Calculated properties

With r2SCAN, we obtain for an additional atom of iridium in niobium diboride in P6/mmm (having replaced one B by kick-out, that B pushed off its site) an atomic magnetic moment of iridium of 0 μB, a trace of the relaxation volume tensor of 25.1 Å^3 and a shortest Ir-B interatomic distance of 2.00 Å.